1. LiSr3MoO6 in C2/c: r2SCAN+U nearest neighbours (Mo–O) 1.92 Å, nearest neighbours (Li–O) 2.22 Å, nearest neighbours (Sr–O) 2.46 Å
2. Cs2AgCeI6 in Fm-3m: r2SCAN+U nearest neighbours (Ag–I) 3.02 Å, nearest neighbours (Ce–I) 3.12 Å, nearest neighbours (Cs–I) 4.35 Å
3. Ca2Rh3Cu in R-3m: r2SCAN nearest neighbours (Rh–Cu) 2.61 Å, nearest neighbours (Ca–Rh) 3.07 Å
4. Mg4Pd7Ga6 in Im-3m: r2SCAN nearest neighbours (Pd–Ga) 2.54 Å, nearest neighbours (Mg–Pd) 2.89 Å
5. Mn2AsTe2 in R-3m: r2SCAN+rVV10 nearest neighbours (Mn–As) 2.63 Å, nearest neighbours (Mn–Te) 2.70 Å
6. Mg3Ir2Si3 in Pnma: r2SCAN nearest neighbours (Ir–Si) 2.33 Å, nearest neighbours (Mg–Si) 2.71 Å
7. NbAuZn2 in P4/mmm: r2SCAN nearest neighbours (Au–Zn) 2.74 Å, nearest neighbours (Nb–Zn) 2.83 Å
8. K2AcScTe4 in P2/m: r2SCAN+rVV10 nearest neighbours (Sc–Te) 3.00 Å, nearest neighbours (Ac–Te) 3.28 Å, nearest neighbours (K–Te) 3.40 Å
9. Pa2SeCl8 in C2/m: r2SCAN+rVV10 nearest neighbours (Pa–Cl) 2.48 Å, nearest neighbours (Pa–Se) 2.69 Å
10. C10H9N3O2S2 in P-1: r2SCAN+rVV10 nearest neighbours (H–O) 1.00 Å, nearest neighbours (H–N) 1.04 Å, nearest neighbours (C–H) 1.08 Å, nearest neighbours (C–N) 1.30 Å, nearest neighbours (C–O) 1.34 Å, nearest neighbours (C–C) 1.38 Å
11. Tl3TaSeS3 in R3m: r2SCAN+rVV10 nearest neighbours (Ta–S) 2.27 Å, nearest neighbours (Ta–Se) 2.43 Å, nearest neighbours (Tl–S) 3.11 Å
12. K2TlAuCl6 in P-1: r2SCAN+rVV10 nearest neighbours (Au–Cl) 2.33 Å, nearest neighbours (Tl–Cl) 2.55 Å, nearest neighbours (K–Cl) 3.16 Å
13. Yb2Be2NiSi2O10 in P2_1/c: r2SCAN+U nearest neighbours (Be–O) 1.57 Å, nearest neighbours (Si–O) 1.61 Å, nearest neighbours (Ni–O) 2.04 Å, nearest neighbours (Yb–O) 2.27 Å
14. RhZn in Pm-3m: r2SCAN nearest neighbours (Rh–Zn) 2.59 Å
15. K2Co2PtO6 in C2/m: r2SCAN+U nearest neighbours (Co–O) 1.94 Å, nearest neighbours (Pt–O) 2.02 Å, nearest neighbours (K–O) 2.63 Å
16. Th6Sb3AsP2 in C2/m: r2SCAN+rVV10 nearest neighbours (Th–P) 2.91 Å, nearest neighbours (Th–As) 2.98 Å, nearest neighbours (Th–Sb) 3.16 Å